Simulation summary

Task: estimate the r2SCAN result for the (1 0 0) facet of V6MgO15 (Cm, No. 8) (O termination above O and O and, on the other side, O termination above O and Mg).
Answer: averaged surface energy E_surf 0.42 J/m2 and mean surface stress (fxx + fyy)/2 (tension positive) 0.0 N/m

Q: What does r2SCAN give for the (1 0 1) facet of Ga3PtY4 (Imm2, No. 44) (Y termination above Ga, Y and Pt and, on the other side, Y termination above Ga, Y and Ga)?
A: The averaged surface energy E_surf is 1.37 J/m2 and the mean surface stress (fxx + fyy)/2 (tension positive) is 1.5 N/m.